Simulation summary

1. Mg2Mn2Ta2O9 (space group P-3c1, #165): r2SCAN+U density 6.51 g/cm^3, E_hull (compound itself excluded from the hull) -2 meV/atom